First-principles data

compound & case & theory & remark & result \\
\hline
underdense amorphous InGaZnO$_4$ of density 5.24 g/cm³ & O atom (bonded to 2 In and 1 Ga; 3.21 Å from the defect) at an O vacancy holding one H (charge -1; as H on metal; the missing O was bonded to 2 In and 1 Zn; nearest metals In at 1.6 Å, In at 1.8 Å, Zn at 2.2 Å, Zn at 2.6 Å and In at 3.4 Å) & LAK on r²SCAN geometries & such values missed their lab check; a learned potential made the glass; metals trap two of the electrons, and in HSE06 such forms are almost never as stable as charge +1 & quadrupole coupling C_Q of ¹⁷O 3.48 MHz \\
OH-terminated amorphous SiO$_2$ (4.1 OH nm⁻²) & reaction O-H* + Ru(tmm)(CO)3 → O-Ru(CO)3(tmm·H)* (Ru(tmm)(CO)3 = tricarbonyl(trimethylenemethane)ruthenium) at a full inhibitor layer of butylphosphonic acid (bound by BuPO3H2 + OH* → PC4H10O3* + H2O; 3.4 per nm²), less one molecule per cell,, 10 Pa gas pressure, 1.45 nm² cell & transition-state theory on r²SCAN+rVV10 & not checked against measurements; one patch of a glass that a learned potential made; the product can fall back, so it assumes a further step that takes 1 s; the slab has a lower form; with estimated vibrations & log10 of the net rate per site in s⁻¹, ignoring competing reactions (150 °C) -15.9; log10 of the net rate per site in s⁻¹, ignoring competing reactions (250 °C) -15.6; log10 of the net rate per site in s⁻¹, ignoring competing reactions (350 °C) -15.4 \\